DFT results

We ran r²SCAN+rVV10 on the etch step (*N)(*O)2Si(OH) + H2O(g) → (*N)(*O)Si(OH)2 + *OH (H2O breaking the Si-O back bond) on amorphous Si2N2O surface with 1.7 NH2/nm², 3.4 OH/nm² and 3.4 NH/nm² (at the Si that starts bonded to O at 1.62, O at 1.63, O at 1.63 and N at 1.71 Å, whose 1.63 Å bond breaks, 1.18 nm² cell) (remark: this method missed its lab check on barriers; a higher saddle may lie on the way; its edge-sharing tetrahedra may be unusually reactive; one patch of a glass that a learned potential made; one site of one small amorphous model; the surface is metastable, as it has a lower form) and found that its energy barrier from the adsorbed reactants to the transition state is 1.69 eV, its E(TS) − E(separated reactants) is 0.68 eV and its energy barrier for the reverse reaction is 0.38 eV.
We ran RPBE on r²SCAN+rVV10 geometries on an orthorhombic (Pca2_1) Hf0.5Zr0.5O2(001) ferroelectric capacitor with Mo(110) electrodes at zero bias (8 cation planes thick, ordered alloy, bcc Mo strained to fit the film, abrupt single-domain model, polarization counted from cubic fluorite, with Mg in place of all the outermost cations and 1 O removed for each outermost cation at its top interface, at the top electrode) (remark: the same calculation in r2SCAN+rVV10 missed its lab check; includes any change in the interface's bonding) and found that its switching-induced shift of the electron injection barrier (P away from minus toward the electrode) is 0.13 eV.
When dissolved Nb in HfC [Fm-3m] (rich limits set by the pure elements or spontaneous vacancies, ignoring other compounds) is calculated with DFT-r2SCAN (remark: not checked against measurements), the equilibrium activation energy for diffusion by the interstitial mechanism, relative to its most stable site (Hf-rich limit) is 11.41 eV and the equilibrium activation energy for diffusion by the interstitial mechanism, relative to its most stable site (C-rich limit) is 12.85 eV.
When Y on Hf's site next to Y on Zr's site in HfZrO4 [Pc] (polar orthorhombic phase, Hf and Zr in alternate (001) planes, charge -1, spin 1/2, about C1 symmetry, nucleus: Y with 8 O at 2.15 to 2.98 Å, part of the defect, 2.38 Å from the atom with the most spin) is calculated with DFT-HSE06 (remark: this charge is never the stable one; the isotropic part lacks core polarization), the A_iso(⁸⁹Y) is 1.07 MHz and the Y-89 axial HFCC b (A∥ = a_iso + 2b) is -0.59 MHz.
We ran DFT-HSE06 on the N_O substitutional defect near the SiO2/Al0.25Ga0.75N interface, polar-face model (1.2 Å into the amorphous SiO2 from interface 2, the N face, (000-1), of Al0.25Ga0.75N against SiO2, at a site bonded to 2 Si, Fermi level at the VBM of Al0.25Ga0.75N, against N2 molecules and O2 molecules) (remark: one site in one model; includes a wider rearrangement of the stack; not converged with the cell's size; not checked against measurements) and found that its defect formation energy in charge state +3 is 1.29 eV, its defect formation energy in charge state +2 is 0.72 eV and its defect formation energy in charge state +1 is 1.30 eV.
We ran optB88-vdW//rev-vdW-DF2 on splitting of chemisorbed SiF2I into adsorbed SiF2 and an iodine adatom on Si-terminated Mo5Si3(110) (remark: not checked against measurements) and found that its ΔE of reaction with adsorbates at infinite separation is -1.02 eV.
We ran DFT-HSE06 on the Al_Si–K_i pair in α-quartz silica [P3221] (in its lowest form at each charge) (remark: depends on the cell's size; not checked against measurements) and found that its ΔE_f (q = 0) at a hydrostatic volume change ΔV/V_0 = -1.5% is 136 meV, its ΔE_f (q = 0) at a hydrostatic volume change ΔV/V_0 = +1.5% is -124 meV, its ΔE_form (-2% biaxial strain, (001) plane, q = 0) is 403 meV, its ΔE_form (+2% biaxial strain, (001) plane, q = 0) is -327 meV, its change in defect formation energy at -1% strain under uniaxial stress along [100] for charge state 0, most favorable orientation is 68 meV and its change in defect formation energy at +1% strain under uniaxial stress along [100] for charge state 0, most favorable orientation is -113 meV.
When an In atom (bonded to 5 O; to 6 O without the defect; 2.17 Å from the defect) at an O vacancy with one H 3.5 Å away (charge -1; as H on metal; the missing O was bonded to 3 In and 1 Ga; the metals nearest to the vacant site are In at 1.6 Å, In at 1.8 Å, In at 2.2 Å, Zn at 3.5 Å and Ga at 3.6 Å) in glassy InGaZnO4 is calculated with DFT-r2SCAN (remark: not checked against measurements; a learned potential made the glass; metals trap two of the electrons, and in HSE06 such forms are almost never as stable as charge +1; without the cell's charged background, about 0.2 eV higher per unit of positive charge; with the core hole its sign may differ), the initial-state ΔBE(In 1s) vs. the In mean in the defect-free film is 0.01 eV and the In 1s binding energy shift in the initial-state approximation, relative to the same atom without the defect is 0.27 eV.
When a free-standing wire, 0.45 nm across and running along [111], of cubic AlOs [Pm-3m] (6 atoms per repeat, as Al3Os3) is calculated with PBEsol + non-self-consistent spin-orbit coupling on rescaled r²SCAN geometries, the N(E_F) is 0.806 states/(eV atom).
We ran DFT-r2SCAN on bcc Mo asymmetric Σ75 (3 -4 0)/(2 -11 10) GB, 52.2° misorientation, with interstitial N (site ranked 133 of 147 from the most stable by a learned potential, 0.67 solute atoms per nm²) (remark: not checked against measurements) and found that its segregation energy, E_seg = E(segregated) − E(most stable site in bulk Mo) is -0.04 eV.
We ran DFT-r2SCAN on an O atom (neighbours In at 2.09 Å (which has 5 O), In at 2.10 Å (5 O), In at 2.23 Å (6 O); 2.7 Å from the defect) at an O vacancy holding one H (charge +1; as H on metal; the missing O was bonded to 2 In and 1 Ga; nearest metals Ga at 2.0 Å, In at 2.1 Å, In at 2.2 Å, In at 3.4 Å and In at 3.6 Å) in amorphous InGaO_x (In/Ga = 2/1) (remark: not checked against measurements; a learned potential made the glass; includes a lasting rearrangement of the glass; without the cell's charged background, about 0.2 eV higher per unit of positive charge; with the core hole its sign may differ) and found that its initial-state ΔBE(O 1s) vs. the O mean in the defect-free film is -0.10 eV and its O 1s binding energy shift in the initial-state approximation, relative to the same atom without the defect is -0.69 eV.
We ran DFT-r2SCAN on an O atom (bonded to 2 In and 2 Zn; 3.61 Å from the defect) at interstitial H (charge -1; as a hydroxyl; nearest metals Zn at 2.2 Å, In at 2.5 Å, Zn at 2.5 Å, Zn at 2.6 Å and Zn at 2.7 Å) in amorphous InZnO_x (In/Zn = 1/2) (remark: not checked against measurements; a learned potential made the glass; it may ionize in a larger cell; metals trap two of the electrons, and in HSE06 such forms are almost never as stable as charge +1; includes a lasting rearrangement of the glass; without the cell's charged background, about 0.2 eV higher per unit of positive charge; with the core hole its sign may differ) and found that its initial-state ΔBE(O 1s) vs. the O mean in the defect-free film is -0.61 eV and its O 1s binding energy shift in the initial-state approximation, relative to the same atom without the defect is -0.44 eV.
When the TaHCl4 + SiH4 → TaH2Cl3 + SiH3Cl TS (ligand exchange, gas phase) (singlet path) is calculated with ωB97X-D3(BJ), the imaginary frequency magnitude is 262 cm^-1, the length of the additional Ta-Si bond between the two reactants is 3.17 Å, the bond order (Mayer) of the additional Ta···Si bonding interaction between the reactants is 0.20 and the Hirshfeld partial charge summed over the first reactant's atoms is 0.01 e.
When the reaction chd* → cyclo[CH2CHCHCHCHCH]* + H* on Ru(0001) precovered with 1.3 hfac per nm² (1.59 nm² cell, chd: 1,3-cyclohexadiene, hfac: hexafluoroacetylacetonate) is calculated with r²SCAN+rVV10//rev-vdW-DF2 (remark: the same calculation in rev-vdW-DF2 missed its lab check on clean surfaces' barriers), the energy barrier for the surface reaction from the adsorbed initial state is 0.06 eV.
When Ti_Zr in m-zirconia (net spin 1 μB at charge +1 and 0 μB at charge 0) is calculated with DFT-HSE06 (remark: the same atoms are lower as another defect; the host also self-traps holes; such energies were too low in their lab check), the E_opt (vertical), hole photoionization to the valence band from charge +1 is 1.75 eV.
We ran PBEsol on r²SCAN geometries on Pd_N in tetragonal Ti2CN [I41/amd] (an ordered alloy) (remark: not checked against measurements) and found that its E_sol(Pd) vs. bulk Pd and N2 is 6.56 eV.